Computed values

AlN(0001), with NH2 on three in four of the top Al atoms and NH3 on the rest, carrying the product of N-H* + Ru(EtCp)2 → N-Ru(EtCp)* + EtCpH, reaction Ru(EtCp)* + H2 → RuH* + EtCpH, supercell area 1.00 nm², p$_{gas}$ = 10 Pa by transition-state theory on HSE06-D3(BJ)//r2SCAN+rVV10 (remark: not checked against measurements; a higher saddle may lie on the way; a structure isn't fully relaxed; the polar slab has an unscreened field; the precursor's own reaction is doubtful; the product can fall back, so it assumes a further step that takes 1 s; the reference surface relaxed to a lower form) => common logarithm of the net per-site reaction rate in s⁻¹ at 150 °C, competition from other reactions ignored -23.7, common logarithm of the net per-site reaction rate in s⁻¹ at 250 °C, competition from other reactions ignored -21.2, common logarithm of the net per-site reaction rate in s⁻¹ at 350 °C, competition from other reactions ignored -17.5, common logarithm of the net per-site reaction rate in s⁻¹ at 450 °C, competition from other reactions ignored -14.0
amorphous Al2O3 with 7.2 OH per nm², carrying the product of Mo(cht)(CO)3 → Mo(cht)(CO)2* + CO, reaction Mo(cht)(CO)2* + H2 → MoH(CO)2(cht·H)*, 1.11 nm² cell, gas at 10 Pa by transition-state theory on optB88-vdW//r2SCAN+rVV10 (remark: not checked against measurements; a higher saddle may lie on the way; one patch of a glass that a learned potential made; the product can fall back, so it assumes a further step that takes 1 s; the slab has a lower form; with estimated vibrations) => common logarithm of the net per-site reaction rate in s⁻¹ at 150 °C, competition from other reactions ignored -17.7, common logarithm of the net per-site reaction rate in s⁻¹ at 250 °C, competition from other reactions ignored -16.3, common logarithm of the net per-site reaction rate in s⁻¹ at 350 °C, competition from other reactions ignored -15.3, common logarithm of the net per-site reaction rate in s⁻¹ at 450 °C, competition from other reactions ignored -14.6
model Ru native oxide: disordered RuO$_2$ overlayer on Ru(0001), 3.8 OH per nm², reaction [C6H6N]* + Ru(tmm)(CO)3 → [C6H6N]Ru(tmm)(CO)2* + CO (Ru(tmm)(CO)3 = tricarbonyl(trimethylenemethane)ruthenium) at a full inhibitor layer of aniline (bound by aniline + OH* → C6H6N* + H2O; 3.8 per nm²), supercell area 1.57 nm², p$_{gas}$ = 10 Pa by transition-state theory on r2SCAN+rVV10 (remark: not checked against measurements; from a constrained structure, not a true saddle; one patch of a glass that a learned potential made; the final products' energy is unknown; with estimated vibrations) => common logarithm of the net per-site reaction rate in s⁻¹ at 150 °C, competition from other reactions ignored -36.4, common logarithm of the net per-site reaction rate in s⁻¹ at 250 °C, competition from other reactions ignored -29.7, common logarithm of the net per-site reaction rate in s⁻¹ at 350 °C, competition from other reactions ignored -25.1
amorphous SiO2 with 4.1 OH per nm², reaction Mo(CO)6 → Mo(CO)5* + CO at a full inhibitor layer of butyltrihydroxysilane (bound by Si(nBu)(OH)3 + H* → SiC4H11O2* + H2O; 2.8 per nm²), less one molecule per cell,, 1.45 nm² cell, gas at 10 Pa by transition-state theory on rev-vdW-DF2//r2SCAN+rVV10 (remark: not checked against measurements; an unconfirmed saddle; one patch of a glass that a learned potential made; the separated products may be too high; the slab has a lower form; with estimated vibrations) => common logarithm of the net per-site reaction rate in s⁻¹ at 150 °C, competition from other reactions ignored -9.9, common logarithm of the net per-site reaction rate in s⁻¹ at 250 °C, competition from other reactions ignored -8.1, common logarithm of the net per-site reaction rate in s⁻¹ at 350 °C, competition from other reactions ignored -6.9
Ru (0001), bare, reaction Ru(dmbd)(CO)3 → Ru(dmbd)(CO)2* + CO* (Ru(dmbd)(CO)3 = tricarbonyl(2,3-dimethylbutadiene)ruthenium) at a full inhibitor layer of butanal (bound by butanal → C4H7O* + ½ H2; 3.8 per nm²), less one molecule per cell,, supercell area 1.57 nm², p$_{gas}$ = 10 Pa by transition-state theory on optB88-vdW//r2SCAN+rVV10 (remark: not checked against measurements; a higher saddle may lie on the way; an unconfirmed saddle; the inhibitors move aside, over an unknown barrier; the rate leaves out the wait in a deeper state, so may be far too fast; with estimated vibrations) => common logarithm of the net per-site reaction rate in s⁻¹ at 150 °C, competition from other reactions ignored 4.2, common logarithm of the net per-site reaction rate in s⁻¹ at 250 °C, competition from other reactions ignored 4.1, common logarithm of the net per-site reaction rate in s⁻¹ at 350 °C, competition from other reactions ignored 4.0
OH-terminated amorphous HfO$_2$ (6.7 OH nm⁻²), reaction [C6H6N]* + HfI4 → I* + [C6H6N]HfI3 at a full inhibitor layer of aniline (bound by aniline + OH* → C6H6N* + H2O; 4.2 per nm²), less one molecule per cell,, supercell area 1.19 nm², p$_{gas}$ = 10 Pa by transition-state theory on rev-vdW-DF2//r2SCAN+rVV10 (remark: not checked against measurements; from a constrained structure, not a true saddle; in the adsorbed product the ligand only bridges to the surface; one patch of a glass that a learned potential made; the constraint may raise the top; with estimated vibrations) => common logarithm of the net per-site reaction rate in s⁻¹ at 150 °C, competition from other reactions ignored -6.8, common logarithm of the net per-site reaction rate in s⁻¹ at 250 °C, competition from other reactions ignored -5.9, common logarithm of the net per-site reaction rate in s⁻¹ at 350 °C, competition from other reactions ignored -5.2
bare TiN(100), reaction CF3C2H4SH → C3H4F3S* + H* (by S-H scission, with the H going to the surface's N), 1.16 nm² cell, gas at 10 Pa by transition-state theory on rev-vdW-DF2//r2SCAN+rVV10 (remark: this method missed its lab check on sticking probabilities; the product can fall back, so it assumes a further step that takes 1 s; with estimated vibrations) => common logarithm of the net per-site reaction rate in s⁻¹ at 150 °C, competition from other reactions ignored -3.6, common logarithm of the net per-site reaction rate in s⁻¹ at 250 °C, competition from other reactions ignored -5.6, common logarithm of the net per-site reaction rate in s⁻¹ at 350 °C, competition from other reactions ignored -7.0, common logarithm of the net per-site reaction rate in s⁻¹ at 450 °C, competition from other reactions ignored -7.9
Si(100)-(2×1), with one H on each dimer atom, carrying the product of Si-H* + MoCl5 → Si-MoCl4* + HCl, reaction MoCl4* + H2 → MoHCl3* + HCl, supercell area 1.18 nm², p$_{gas}$ = 10 Pa by transition-state theory on r2SCAN+rVV10 (remark: not checked against measurements) => common logarithm of the net per-site reaction rate in s⁻¹ at 150 °C, competition from other reactions ignored -7.0, common logarithm of the net per-site reaction rate in s⁻¹ at 250 °C, competition from other reactions ignored -5.2, common logarithm of the net per-site reaction rate in s⁻¹ at 350 °C, competition from other reactions ignored -4.0, common logarithm of the net per-site reaction rate in s⁻¹ at 450 °C, competition from other reactions ignored -3.1